r2SCAN+rVV10 gives BiZr2Se6 [C2/m] a bare Drude plasma energy of 1.62 eV, a smallest principal value of unscreened ħω_p of 0.78 eV, a lowest bulk plasmon energy of 18.53 eV, a percentage of solar radiation absorbed by an opaque slab of 65 %, a visible transmittance T_vis at a film thickness of 10 nm of 36 % and a hyperbolic window width of 0.00 eV.